Simulation summary

When the reaction SiH3Cl(g) → SiH3* + Cl* (dissociative adsorption; the two halves go to facing atoms of two dimer rows) at whichever two nearby dimer atoms give the lowest path (bare Ge and bare Ge) on clean Ge(001)-(2×1) (2.56 nm² surface cell) is calculated with rev-vdW-DF2//r2SCAN+rVV10 (remark: not checked against measurements), the reactant adsorption energy (negative if bound) is -0.40 eV, the reaction energy with the separated reactants as the zero of energy, to the product is -0.93 eV and the reaction energy for the lowest-energy site found, from separated reactants to product is -1.20 eV.
When the etch step (*Si)2(*SiCl)SiCl + Cl(g) → (*Si)(*SiCl)SiCl2 + *Si• (Cl• breaking the Si-Si back bond) on Si(100)-(2×1), with one Cl on each dimer atom (1.18 nm² cell) is calculated with r2SCAN+rVV10 (remark: not checked against measurements; without the halogen atom's spin-orbit coupling), the reactant adsorption energy before reaction (negative means binding) is -0.27 eV.